At the PBE+D3(BJ) level, TaMoS2Se2 (P-6m2) (+1.5% (0001) biaxial strain) shows an energy relative to the unstrained cell of 5.875 meV/atom and a mean in-plane stress, positive in tension of 3.431 GPa.

According to MACE-MPA-0 (machine-learned potential), HfSnS4 (Cmmm) (+1.5% (001) biaxial strain) has an energy relative to the unstrained cell of 3.115 meV/atom and a mean in-plane stress, positive in tension of 1.419 GPa.

At the PET-MAD-S 1.6 (machine-learned potential) level, PX-phase lead titanate (-1.5% (001) biaxial strain) shows an energy relative to the unstrained cell of 2.027 meV/atom and a mean in-plane stress, positive in tension of -1.512 GPa.

At the MACE-MPA-0 (machine-learned potential) level, an isolated sheet of WHfTe4 (both in-plane lattice constants changed by +1.5%) shows an energy relative to the unstrained cell of 3.479 meV/atom and a mean in-plane stress, positive in tension of 0.939 N/m.

At the PET-MAD-S 1.6 (machine-learned potential) level, Al2TaNbO8 (Cm) (+3.6% biaxial strain in the (001) plane) shows an energy relative to the unstrained cell of 33.84 meV/atom and a mean in-plane stress, positive in tension of 11.98 GPa.

At the EAM (force field) level, TaW2Mo (P2/m) (biaxially strained by +2.25% in the (001) plane, cell otherwise fixed) shows an energy relative to the unstrained cell of 29.84 meV/atom and a mean in-plane stress, positive in tension of 12.41 GPa.

According to PET-OMAD-S (machine-learned potential), cobalt aluminide (P213) (under +3.6% shear between [110] and [001]) has an energy relative to the unstrained cell of 3.262 meV/atom and a shear stress of 2.515 GPa.

At the MACE-MPA-0 (machine-learned potential) level, CoCu (P3m1) (-1.5% (0001) biaxial strain) shows an energy relative to the unstrained cell of 6.370 meV/atom and a mean in-plane stress, positive in tension of -6.210 GPa.

According to LDA, CdZn3S4 (P3m1) (-0.75% (10-10) biaxial strain) has an energy relative to the unstrained cell of 0.903 meV/atom and a mean in-plane stress, positive in tension of -0.958 GPa.

According to MACE-MPA-0 (machine-learned potential), LiCrS2 (C2/m) (biaxially strained by +1.6% in the (001) plane, cell otherwise fixed) has an energy relative to the unstrained cell of 5.036 meV/atom and a mean in-plane stress, positive in tension of 3.104 GPa.

According to GGA-PBEsol, La3Sc3Tl2C2 (P-4m2) (+3% biaxial strain in the (001) plane) has an energy relative to the unstrained cell of 16.20 meV/atom and a mean in-plane stress, positive in tension of 3.680 GPa.

At the GGA-PBEsol level, zincblende silicon carbide (+1% (001) biaxial strain) shows an energy relative to the unstrained cell of 2.598 meV/atom and a mean in-plane stress, positive in tension of 4.163 GPa.